## c-Si, C<sub>Si</sub>–v<sub>Si</sub> complex, charge +1, spin 1/2, about C3v symmetry, nucleus: Si with 3 Si at 2.34 to 2.37 Å, 4.34 Å from the atom with the most spin, mean of 3 alike
r²SCAN on HSE06 geometries results
remark: sensitive to the k-mesh; rough, as it's sensitive to the k-mesh; the isotropic part lacks core polarization
A<sub>iso</sub>(²⁹Si): -6.92 MHz
²⁹Si anisotropic HFCC A<sub>aniso</sub> (A∥ = A<sub>iso</sub> + 2A_aniso): -1.46 MHz

## Mo (space group Im-3m), free-standing 3 nm thick (100) film, 19 atomic layers
PBEsol on rescaled r²SCAN geometries results
electronic density of states at the Fermi energy, N(E<sub>F</sub>): 0.601 states/(eV atom)

## ordered Hf<sub>0.5</sub>Zr<sub>0.5</sub>O<sub>2</sub> (space group Pc), Fe<sub>i</sub> diffusion, an ordered alloy, path: the lowest for long-range travel along one line, charge 0
hybrid DFT (HSE06) results
remark: a rival form or path lies close; not checked against measurements
pressure derivative of the migration barrier, dE_m/dP: 2.6 Å^3

## bare NiAl(110), HfCl4 adsorbed, 0.92 nm² cell, gas at 10 Pa
transition-state theory on r²SCAN+rVV10 results
remark: not checked against measurements
base-10 logarithm of the equilibrium fractional coverage of the intact adsorbate at 250 °C, without reactions: 0.0